DFT results

According to MEAM (force field), 21R-SiC (space group R3m) has a relative energy vs. the P63mc polymorph of -2.19 meV atom⁻¹.